{"formula": "amorphous SiO2 surface with an OH density of 4.1 nm⁻²", "case": "reaction [C4H9O3P]H* + Hf(NMe2)4 → [C4H9O3P]Hf(NMe2)3* + HNMe2 (Hf(NMe2)4 = tetrakis(dimethylamido)hafnium) at a full inhibitor layer of butylphosphonic acid (bound by BuPO3H2 + OH* → PC4H10O3* + H2O; 3.4 per nm²), less one molecule per cell,, supercell area 1.45 nm², p_gas = 10 Pa", "xc": "transition-state theory on r2SCAN+rVV10", "remark": "not checked against measurements; a chelated product may be lower; an upper limit; one patch of a glass that a learned potential made; the slab has a lower form; with estimated vibrations", "log10 of the net rate per site in s⁻¹ at 150 °C, ignoring competing reactions": 4.1, "log10 of the net rate per site in s⁻¹ at 250 °C, ignoring competing reactions": 4.1, "log10 of the net rate per site in s⁻¹ at 350 °C, ignoring competing reactions": 4.0}